Calculated properties

Compound; Space group; Method; Result
Sc2GaAl; Pmma; PBEsol; formation energy -0.6 eV per atom
LuScO4; Cm; HSE06; computed lowest direct band-gap energy E_dir 5.655 eV
tetragonal Co2CaGeP; I4mm; MACE-MPA-0 (machine-learned potential); "stiffness matrix element C44 72.34 GPa; polycrystalline Poisson's ratio ν (Hill average) 0.249; polycrystalline P-wave velocity 5.761 km s⁻¹; S-wave velocity of the polycrystalline material 3.329 km s⁻¹; Debye temperature from elastic wave velocities 442.5 K"
Ca2Cu3Ga; Cm; PBEsol+D3(BJ); DOS near E_F (about ±0.2 eV) 0.552 states/eV per atom